LiOH in P4/nmm, +1% (001) biaxial strain / PET-OMat-S+D3(BJ) (machine-learned potential) / energy relative to the unstrained cell 0.488 meV/atom / mean in-plane stress, positive in tension 0.883 GPa
GeSb2Te4 in R-3m, -0.5% (0001) biaxial strain / PBEsol / energy relative to the unstrained cell 0.277 meV/atom / mean in-plane stress, positive in tension -0.322 GPa
BNbO4 in I41/amd, applied [110]–[001] shear of +4.5% / PET-MAD-S 1.6 (machine-learned potential) / energy relative to the unstrained cell 8.514 meV/atom / shear stress 6.846 GPa
LaAlO3 in Imma, +2% uniaxial strain along [001], other dimensions held / PBEsol / energy relative to the unstrained cell 4.606 meV/atom / uniaxial stress, positive in tension 7.165 GPa
Zn5S3SeTe in Imm2, -1.5% (001) biaxial strain / r2SCAN / energy relative to the unstrained cell 2.859 meV/atom / mean in-plane stress, positive in tension -0.961 GPa
SiGe3 in P3m1, (0001) plane strained biaxially by +1.5%, remaining dimensions unchanged / GFN1-xTB (tight binding) / energy relative to the unstrained cell 5.581 meV/atom / mean in-plane stress, positive in tension 2.407 GPa
WMoS3Te in P3m1, +1.5% (0001) biaxial strain / PET-OMAD-S+D3(BJ) (machine-learned potential) / energy relative to the unstrained cell 6.580 meV/atom / mean in-plane stress, positive in tension 3.822 GPa
wurtzite MgO in P63mc, +3% biaxial strain in the (11-20) plane / rigid-ion Morse (force field) / energy relative to the unstrained cell 8.504 meV/atom / mean in-plane stress, positive in tension 4.081 GPa
Fe2PtPd in P4/mmm, -1% (100) biaxial strain / EAM (force field) / energy relative to the unstrained cell 1.440 meV/atom / mean in-plane stress, positive in tension -1.807 GPa
open-framework Si (Si24), -1.2% [010] uniaxial strain / MACE-MPA-0 (machine-learned potential) / energy relative to the unstrained cell 1.501 meV/atom / uniaxial stress, positive in tension -1.845 GPa
Zn2GaAl3O8 in Cm, -3% [001] uniaxial strain / SevenNet-l3i5 (machine-learned potential) / energy relative to the unstrained cell 4.454 meV/atom / uniaxial stress, positive in tension -4.636 GPa
Y2SSe2 in P-6m2, +2% (0001) biaxial strain / PBEsol / energy relative to the unstrained cell 11.28 meV/atom / mean in-plane stress, positive in tension 3.057 GPa